SiMe3(NMe2) adsorbed on α-cristobalite SiO2(101) with 2.4 OSiMe3 and 2.4 OH per nm², 0.61 intact molecules per nm² / RPA@PBEsol//r2SCAN+rVV10 (remark: not checked against measurements; one of several forms of this termination) / adsorption energy E_ads (negative = exothermic): -0.25 eV